Computed values

Compound & Space group & System & Theory & Remark & Result \\
\hline
rhodium monosilicide (RhSi) & Pnma, No. 62 & V_Rh–C complex, C coordination: 4 Si + 1 Rh, off-lattice host Si & PBEsol on rescaled r²SCAN geometries & not checked against measurements & interstitial C–vacancy binding energy without zero-point correction (positive = attractive) 1.77 eV; vacancy trap binding energy for the carbon interstitial (attraction positive, r2SCAN ZPVE included) 1.77 eV \\
zirconium boride (ZrB$_{2}$) & P6/mmm, No. 191 & V_Zr–C complex, C adjacent to 3 B, with B of the host shifted off the regular lattice sites & DFT (r2SCAN) & not checked against measurements & interstitial C–vacancy binding energy without zero-point correction (positive = attractive) 1.04 eV; vacancy trapping energy of interstitial carbon with zero-point correction (positive when trapping is favorable) 1.09 eV \\
TiN & Fm-3m & C trapped at a vacancy of N, C next to 6 Ti & RPBE on rescaled r²SCAN geometries & not checked against measurements & interstitial C–vacancy binding energy without zero-point correction (positive = attractive) 6.34 eV; vacancy trap binding energy for the carbon interstitial (attraction positive, r2SCAN ZPVE included) 6.35 eV \\
platinum dialuminide (PtAl$_{2}$) & Fm-3m, No. 225 & V_Pt–C complex, C coordinated by 8 Al & DFT (r2SCAN) & not checked against measurements; the lowest interstitial has a host atom off its site, which may take a high barrier to reach; in the undisturbed crystal it would dissolve less, bind to vacancies more strongly and perhaps move faster & interstitial C–vacancy binding energy without zero-point correction (positive = attractive) 2.25 eV; vacancy trapping energy of interstitial carbon with zero-point correction (positive when trapping is favorable) 2.30 eV \\